formula; space group; case; theory; remark; result
a shorted capacitor of wurtzite Ga0.67Sc0.33N (0001) between Ta-ended TaC(111) electrodes; -; 8 cation planes thick, ordered alloy with zigzag chains of the rarer cation, rock-salt TaC strained to fit the film, abrupt single-domain model, planes counted from the interface that the polarization points away from; r2SCAN+rVV10; not checked against measurements; "N(E_F) in cation plane 7 0.014 per eV per cation; N(E_F) in cation plane 8 0.039 per eV per cation"
alpha-alumina; -; Mg–C complex (Mg_{Al}–C_{Al}), charge +1, spin 1/2, about C1 symmetry, nucleus: Mg with 6 O at 1.94 to 2.27 Å, part of the defect, 1.96 Å from the atom with the most spin; r2SCAN on HSE06 geometries; -; "²⁵Mg quadrupolar coupling constant C_Q 7.95 MHz; atomic spin population (Voronoi partitioning) -0.002 electrons"
beta-silicon nitride; P63/m, hexagonal; Si–B complex (Si_{N}–B_{Si}), N site, CN = 3 (Si), d_avg = 1.73 Å, M = 0 μB (q = +2), 1 μB (q = +1); HSE06; -; "generalized coordinate change ΔQ, charge states +2/+1 2.83 amu^½ Å; ΔR_max between charge states +2 and +1 0.32 angstrom"
amorphous InGaZnO4 with a low mass density of 5.53 g cm⁻³; -; O atom (neighbours Ga at 1.87 Å (which has 4 O), Zn at 1.96 Å (4 O), Zn at 2.02 Å (4 O), Zn at 2.07 Å (4 O)), defect-free, melt-quenched sample 7, broadened by 1 eV, energy scale aligned to the experimental peak of ZnO; LAK with a full core hole on r2SCAN geometries; "such values missed their lab check; a learned potential made the glass"; "O K-edge absorption threshold (taken at a cross-section of 0.25 Mb) 532.51 eV; center of gravity of the O K-edge absorption from 528 to 548 eV 538.65 eV; energy position of peak 1 of 2 in the O K-edge X-ray absorption near-edge structure 534.6 eV; energy of the 2nd of 2 peaks in the O K-edge XANES 544.7 eV"
In-Ga-Zn oxide (amorphous, 1:4:1 metal atomic ratio); -; Ga atom (bonded to 5 O at 1.84 to 2.05 Å), quenched structure 6, no defects; r2SCAN with semicore states; "such values missed their lab check; a learned potential made the glass"; ⁷¹Ga quadrupole coupling C_Q (eQV_zz/h) -11.6 MHz
α-titanium; P63/mmc, hexagonal; diffusion of the Ni_{Ti}-V_{Ti} complex, path: the lowest for long-range travel within one plane; r²SCAN; "a rival form or path lies close; the same calculation in PBEsol missed its lab check"; "activation volume for migration (positive when the barrier increases with pressure) 1.1 Å3; ∂E_m/∂ε_biax in the (001) plane, tensile strain positive -55 meV/%; lower limit over orientations of the slope of hopping barrier versus tensile strain, uniaxial loading along [100] -29 meV/%; largest (most positive) strain coefficient of the migration energy among orientations, under uniaxial tension along [100] 8 meV/%"
α-quartz silica; -; F–N complex (F_{i}–N_{O}), total magnetization (μB): 1 for q = -1, 0 for q = -2; DD-r2SCAN; "it has rearranged away from the named sites; the pair isn't bound at some charges; such values missed their lab check"; "Franck–Condon relaxation energy in charge state -1 after a vertical transition from charge state -2 1.65 eV; Franck–Condon relaxation energy in charge state -2 after a vertical transition from charge state -1 2.55 eV"
amorphous HfO2 on an amorphous InGaZn4O7 substrate; -; "Hf atom (bonded to 5 O at 1.96 to 2.32 Å and 1 N at 2.31 Å; bonded to the added N; 0.5 Å into the amorphous HfO2 from the interface) at an O vacancy with added N (charge +2; spin moment 1 μB; 0.6 Å into the amorphous HfO2 from the interface) in a stack"; HSE06; "one small model of the interface; includes a wider rearrangement of the stack"; net charge on Hf from ground-state IAO population analysis 1.47 e
In-Ga-Zn oxide (amorphous, 1:2:1 metal atomic ratio); -; "O atom (bonded to 1 In, 1 Ga and 1 Zn; 3.91 Å from the defect) at interstitial H (charge -1; as H on metal; nearest metals In at 1.7 Å, Ga at 1.8 Å, Ga at 2.5 Å, Zn at 3.1 Å and Ga at 3.4 Å)"; HSE06 on r2SCAN geometries; "such values missed their lab check; a learned potential made the glass; usually not the lowest form at this charge; includes a lasting rearrangement of the glass"; ¹⁷O QCC (C_Q) 6.04 MHz
reaction H2* → 2 H* on Si-terminated IrSi(011) (axes b < a < c) precovered with 8.9 Cl per nm²; -; in-plane cell area 1.57 nm²; RPBE//rev-vdW-DF2; not checked against measurements; reaction energy with each species adsorbed separately -0.93 eV
In-Ga-Zn oxide (amorphous, 2:1:2 metal atomic ratio); -; "Zn atom (bonded to 4 O; 3.65 Å from the defect) at an O vacancy (charge +2; the missing O was bonded to 2 In and 1 Ga; nearest metals Ga at 2.0 Å, In at 2.4 Å, In at 2.4 Å, Zn at 3.1 Å and Ga at 3.3 Å)"; HSE06 on r2SCAN geometries; "such values missed their lab check; a learned potential made the glass"; ⁶⁷Zn C_Q 16.4 MHz
gaseous TaF3(NiPr2); -; name: (diisopropylamido)trifluorotantalum; ωB97M-V//ωB97X-D3(BJ); not checked against measurements; adiabatic ionisation potential (AIP) for forming the rearranged cation 6.12 eV
clean diamond(100)-(2×1) surface with symmetric dimers; -; "surface C atom (bonded to H and 3 C; 0.1 Å above the adsorbate-free surface's top heavy atom) beside reacted acetic acid (split into C2H3O2 (on C) and H (on C)), coverage 0.99 × 10¹⁴ cm⁻²"; r2SCAN ΔSCF on r2SCAN+rVV10 geometries; other products may be lower; "C 1s binding energy (referenced to the vacuum level of the adsorbate-free surface, calibrated to one measured line) 290.25 eV; C 1s binding energy shift relative to the substrate peak -0.71 eV; C 1s XPS shift due to initial-state effects, measured from the substrate's own peak -0.97 eV; C 1s final-state shift vs. the substrate line 0.26 eV"
added Ni atom in a-Ta3N5; -; for q = +2, averaged over cells with only the lowest-energy site of each counted; r²SCAN; "this method missed its lab check; a learned potential made the glass"; shortest interatomic distance from Ni 1.96 angstrom
gas-phase adduct of Al(CH3O)2(CH3) with CH3OH preceding protonolysis to Al(CH3O)3 and CH4; -; total electron spin 0; PBE0-D3(BJ)//ωB97X-D3(BJ); not checked against measurements; ΔH_298 with respect to the isolated reactants -86.8 kJ/mol
WSi2; I4/mmm; free-standing 2.04 nm diameter [100] nanowire, 78 atoms per repeat, as W26Si52, 300 K, current along the wire; RPBE on rescaled r2SCAN geometries; "not checked against measurements; functionals differ widely on its moments; its moments gain little, and may vanish with more k-points"; "ballistic conductance at -0.2 eV relative to the Fermi level 16.4 G₀; ballistic conductance at -0.1 eV relative to the Fermi level 15.4 G₀; ballistic conductance at +0.1 eV relative to the Fermi level 12.7 G₀; ballistic conductance at +0.2 eV relative to the Fermi level 11.1 G₀"
titanium disilicide (TiSi2); Cmcm, orthorhombic; C_{i} diffusion, along the [001] axis of maximum diffusivity; PBEsol + harmonic transition-state theory on rescaled r2SCAN geometries and vibrations; "not checked against measurements; most of the impurity would be trapped at vacancies, so a measured diffusivity would be lower"; "log10 of the diffusion coefficient in m²/s at 100 °C -29.1; log10 of the diffusion coefficient in m²/s at 400 °C -18.7; log10 of the diffusion coefficient in m²/s at 800 °C -13.9; activation energy for diffusion from the Arrhenius slope at 400 °C 1.73 eV; log₁₀ of the diffusivity prefactor in m²/s at 400 °C -5.8"
the gas-phase protolysis SiF4 + HBr → SiBrF3 + HF; -; -; ωB97M-V//ωB97X-D3(BJ); -; "transmission coefficient κ (Eckart tunneling, highest TS, 100 °C) 1.2; transmission coefficient κ (Eckart tunneling, highest TS, 200 °C) 1.1; transmission coefficient κ (Eckart tunneling, highest TS, 300 °C) 1.1; transmission coefficient κ (Eckart tunneling, highest TS, 400 °C) 1.1"
bare Al(111); -; ordered monolayer of the phosphonic acid C4H11O3P (R-PO(OH)2 → RPO3H* + ½ H2, R = butyl), 4.84 molecules per nm², 1 per cell; r2SCAN+rVV10 on rev-vdW-DF2 geometries; "this kind of calculation missed its lab check; such changes were mostly too negative; a thicker slab binds a little more weakly"; ΔΦ -2.27 eV
intermediate complex on the reactant side of the transition state for the gas-phase insertion RhCl3 + SiF2 → Rh(SiClF2)Cl2; -; total electron spin 0; ωB97X-D3(BJ); a ground state's spin is unsure; molar entropy at 298 K and 1 bar referenced to the isolated reactants -158.4 J/(mol K)
splitting of chemisorbed CH3C(CH3)NH into adsorbed CH3C(CH3)N and a hydrogen adatom on Al-terminated Ni2Al3(10-11); -; -; harmonic transition-state theory on r2SCAN+rVV10//rev-vdW-DF2; "the same calculation in rev-vdW-DF2 missed its lab check on barriers; the surface itself rearranges"; "log10 k_fwd (s⁻¹) at 200 °C -2.2; log10 k_fwd (s⁻¹) at 300 °C 0.6; log10 k_fwd (s⁻¹) at 400 °C 2.5; log₁₀(k_−1/s⁻¹), reverse step, per site with θ = 1 for each reacting adsorbate, T = 300 °C -2.7; log10 of the reaction probability per gas-surface collision at 300 °C 0.0"
bare AlN(10-10); -; band of the symmetric C-H stretch of CH3 bonded to N (6 modes per cell) at the reacting site after the step Hf(NMe2)4 → Hf(NMe2)3* + NMe2*, in-plane cell area of 0.9 nm²; r2SCAN+rVV10; the product may have lower forms; "lowest harmonic normal-mode frequency within the band 2908 cm^-1; maximum harmonic wavenumber among the band's modes 2977 cm^-1; ω_harm for an E-field along the surface normal 2926 cm^-1; harmonic IR band position for light polarized parallel to the surface 2935 cm^-1"
Ga2O3 (amorphous); -; "H atom (neighbours Ga at 1.54 Å (which has 3 O); nearest O at 2.34 and 2.72 Å) at an O vacancy with one H 3.0 Å away (charge -1; as H on metal; the missing O was bonded to 3 Ga; the metals nearest to the vacant site are Ga at 1.5 Å, Ga at 1.8 Å, Ga at 2.3 Å, Ga at 3.2 Å and Ga at 3.5 Å)"; r²SCAN; "such values missed their lab check, which had only other elements; a learned potential made the glass; metals trap two of the electrons"; "²H C_Q 0.078 MHz; electric field gradient asymmetry parameter 0.05"
In-Ga-Zn oxide (amorphous, 2:3:1 metal atomic ratio); -; "O atom (bonded to 1 In and 2 Zn; 3.09 Å from the defect) at an O vacancy (charge +2; the missing O was bonded to 2 In and 2 Ga; nearest metals Ga at 2.4 Å, In at 2.5 Å, Ga at 2.6 Å, In at 2.9 Å and In at 3.6 Å)"; HSE06 on r2SCAN geometries; "such values missed their lab check; a learned potential made the glass"; ¹⁷O QCC (C_Q) -5.12 MHz